crystal  method  surface energy γ [J/m2]  distance to the nearest phase boundary [eV]  seg. energy [eV]
germanium in the (001) face of silicon at +3.5 percent strain with the chlorine chemical potential set to Δμ = −0.005 eV  r²SCAN  0.383  0.99  -0.0371